First-principles data

crystal  symmetry  method  remark  formation energy [eV/atom]  experimental value
Ag2ZnSiSe4  Pmn21  rev-vdW-DF2  doubtful: it includes the strain energy of another functional's geometry  -0.32  -
Ta3Rh5  Cmmm  HSE06  -  -0.72  -
SrAg4  I4/mmm  SevenNet-l3i5 (machine-learned potential)  -  -0.19  -
Ca4IrRhAg2N2  I4/mmm  HSE06  -  -0.54  -
RhAlCl6  C2  LDA  -  -1.46  -
Sr2CuAg3Te4  C222  r2SCAN  -  -0.77  -
Sr4SnTe5  R-3m  OFR2  -  -1.54  -
NaAgTe  Cmme  r2SCAN  doubtful: it relaxed to a cell whose proportions differ from the given one's by over 8%  -0.54  -
LiNbOsSn  F-43m  HSE06  -  -0.43  -
HfNbRuN3  P312  HSE06  -  -0.75  -
SnCd2Zn2Te5  R3m  PET-OMat-S (machine-learned potential)  -  -0.36  -
ordered AlP0.75Sb0.25  R3m  r2SCAN  -  -0.56  -
LiIrO2  P-3m1  r2SCAN  -  -1.12  -
YZnSbS  R-3m  LDA  doubtful: it includes the strain energy of another functional's geometry  -1.09  -
Cu2AgC3N3S3  Cm  PET-OMAD-S (machine-learned potential)  -  0.19  -
Ba3W2O9  R-3m  PBEsol+D3(BJ)  -  -2.82  -
GaAl2N2Sb  I-4m2  LDA  -  -0.51  -
Zr3AgZn2  P4mm  PBEsol+SOC  doubtful: it includes the strain energy of another functional's geometry  -0.17  -
TiRu2  Cmcm  OFR2  doubtful: it includes the strain energy of another functional's geometry  -0.20  -
ordered Mg0.4Cd0.2Hg0.2Zn0.2S  Cm  SevenNet-l3i5 (machine-learned potential)  -  -0.87  -
Al4N3P  Cm  revTPSS  doubtful: it includes the strain energy of another functional's geometry  -0.95  -
post-aragonite strontium carbonate  -  PBEsol  -  -2.29  SrCO3 (strontianite, Pnma): formation enthalpy -1218 kJ/mol (298 K)
Cu2CdSiS4  Pc  r2SCAN  -  -0.65  -
LuIr2  Fd-3m  rMS-RPBEl  -  -0.79  -